N-terminated diamond (100) covered by Rh by r2SCAN with HSE06 band edges (remark: this method failed its lab check) → n-SBH 2.93 eV, p-SBH 2.36 eV
P63mc CdS(10-10) on Amm2 BaTiO3(100) by r2SCAN+rVV10 → ideal work of separation (W_sep) 0.73 J m-2, minimum interfacial distance 2.21 Å, interface dipole (ID) 0.85 eV
GaAs–a-Ta2O5 interface by r2SCAN with hybrid band edges (remark: a learned potential made the glass; this method failed its lab check) → electron tunneling barrier 1.08 eV, hole tunneling barrier 3.368 eV
YB4 (001)/CoSi (100) by r2SCAN+rVV10 → ideal work of separation (W_sep) 3.02 J m-2, minimum interfacial distance 2.51 Å, Φ(film) − Φ(substrate) -1.19 eV
SnS2/PtS2 vdW heterojunction by r2SCAN+rVV10 with HSE06 band edges (remark: this method failed a lab check: barrier for holes) → ΔEv (bottom layer relative to the top layer) 0.504 eV
SrRuO3 (010)/Ga2AsP (001) [zincblende (100)] by r2SCAN+rVV10 → minimum interfacial distance 1.83 Å, interface dipole (ID) 0.60 eV
NiAl (110)/orthorhombic BaTiO3 (010) by r2SCAN+rVV10 (remark: this method failed a lab check: work of separation) → ideal work of separation (W_sep) 1.30 J m-2
interface between largely disordered Ta3Ca and a-HfO2, with 4.5 interfacial O atoms per nm² by r2SCAN with HSE06 band edges (remark: a learned potential made the glass; doubtful) → p-SBH 4.479 eV
InxGa1−xP (x = 0.25)/GaP interface, pseudomorphic on GaP(001) by HSE06 with spin–orbit coupling → ΔEc (second layer relative to the first layer) 0.066 eV, ΔEv (first layer relative to the second layer) 0.130 eV, computed energy gap of the first layer 2.022 eV, computed energy gap of the second layer 2.218 eV
Tl substituting for Ge or Si at the Si0.5Ge0.5/Si(110) heterointerface, 1.19×10¹⁴ cm⁻² by HSE (remark: the alloy is an ordered stand-in) → energy on the substitutional site in the interior of Si relative to the main interface site 0.25 eV, solute energy relative to the main interface site (substituted for Si, second atomic layer on the Si0.5Ge0.5 side) 0.00 eV, solute energy relative to the main interface site (substituted for Ge, second atomic layer on the Si0.5Ge0.5 side) 0.05 eV, energy for Si-site substitution in the Si0.5Ge0.5 interior with respect to the main interfacial site -0.02 eV
I4/mcm V5Si3(100) on P4/nmm BaZrN2(001) by r2SCAN+rVV10 → minimum interfacial distance 1.90 Å, interface dipole (ID) 2.76 eV
TiC (100)/Ar (111) by r2SCAN+rVV10 (remark: this method failed a lab check: work of separation) → ideal work of separation (W_sep) 0.20 J m-2
c-BN (001) covered by Zn by r2SCAN with HSE06 band edges (remark: this method failed its lab check) → n-SBH 3.62 eV, p-SBH 2.16 eV
In2AsP (001) covered by Tb by r2SCAN with HSE06 band edges (remark: this method failed a lab check: a barrier's change between two contacts on one III–V crystal; this method failed a lab check: a barrier's change between two nitrides or other such compounds on Si or Ge; 4f levels left out) → n-SBH -0.56 eV, p-SBH 1.31 eV
Ag2BaGeS4 (100)/CeO2 (111) stack by r2SCAN+rVV10 with HSE06 band edges → ΔEv (film relative to the substrate) 2.18 eV, ΔEc (film relative to the substrate) 0.33 eV
W (110) in contact with Ta-terminated Ta2N (10−11) (ε-Fe2N structure) by r2SCAN+rVV10 → separation work 5.07 J m-2, work of adhesion (capped at twice the metal surface energy) 5.07 J m-2, contact angle 73 °, film–substrate separation 1.92 Å
triclinic HfZrO4 (001)/Cu (100) by r2SCAN+rVV10 (remark: an idealized interface; this method failed its lab check) → static (relaxed-ion) inverse interfacial capacitance 0.6 m²/F, interface contribution to EOT (relaxed ions) 0.2 Å
Al0.125Ga0.875Sb/InAs on InAs(110) by HSE06 with spin–orbit coupling → ΔEc (second layer relative to the first layer) -1.027 eV, ΔEv (first layer relative to the second layer) 0.586 eV, computed energy gap of the first layer 0.741 eV, computed energy gap of the second layer 0.300 eV
NdSe (100)/Sc2O3 (100) by r2SCAN+rVV10 → minimum interfacial distance 2.25 Å, interface dipole (ID) 1.24 eV
LuTaO4 (11-1)/Ca4Sb2O (001) by r2SCAN+rVV10 → ideal work of separation (W_sep) 0.71 J m-2, minimum interfacial distance 2.29 Å, interface dipole (ID) -0.01 eV
monoclinic MoO2 (010)/monoclinic Ga2O3 (100) interface by r2SCAN+rVV10 with HSE06 band edges (remark: this method failed a lab check: a barrier's change between two metals on one substrate) → n-SBH 2.48 eV, p-SBH 1.69 eV
In0.4375Al0.1875Ga0.375As/InP on InP(001) by HSE06 with spin–orbit coupling → ΔEc (second layer relative to the first layer) 0.104 eV, ΔEv (first layer relative to the second layer) 0.362 eV, computed energy gap of the first layer 0.918 eV, computed energy gap of the second layer 1.384 eV
ThO2 (111)/Sc2O2S (0001) stack by r2SCAN+rVV10 with HSE06 band edges → ΔEv (film relative to the substrate) -1.28 eV, ΔEc (film relative to the substrate) 1.51 eV
R-3m Ca2AsI(10-14) on P63/mmc BaAgSb(11-20) by r2SCAN+rVV10 → ideal work of separation (W_sep) 0.76 J m-2, minimum interfacial distance 2.58 Å, interface dipole (ID) -0.16 eV
Pd (111) in contact with CaO (001) (rock salt structure) by r2SCAN+rVV10 → film–substrate separation 2.54 Å
LaCd (111)/Nb2O5 (100) interface by r2SCAN+rVV10 with HSE06 band edges (remark: this method failed a lab check: a barrier's change between two metals on one substrate) → n-SBH 0.22 eV, p-SBH 3.88 eV
Mo (110) in contact with LiYF4 (112) (scheelite structure) by r2SCAN+rVV10 with HSE06 band edges → n-SBH 3.84 eV
Sb (0001) in contact with NaCl (001) (rock salt structure) by r2SCAN+rVV10 (remark: this method failed a lab check: a work of adhesion's change between two substrates) → separation work 0.21 J m-2, work of adhesion (capped at twice the metal surface energy) 0.21 J m-2, contact angle 107 °
GaAs–a-Zr0.6Hf0.4O2 interface by dielectric-dependent PBE0 (remark: a learned potential made the glass; this method failed its lab check) → computed energy gap of the insulator 5.633 eV
ZrSe3 (001)/InSb (110) stack by r2SCAN+rVV10 with HSE06 band edges → ΔEv (film relative to the substrate) -0.13 eV, ΔEc (film relative to the substrate) 0.73 eV
Zr5Te6 (10-11)/CaSe (100) by r2SCAN+rVV10 (remark: this method failed a lab check: work of separation) → ideal work of separation (W_sep) 0.36 J m-2
Fe2B (101)/AlB2-type YSi2 (10-10) by r2SCAN+rVV10 → ideal work of separation (W_sep) 3.76 J m-2, minimum interfacial distance 2.09 Å, Φ(film) − Φ(substrate) -0.34 eV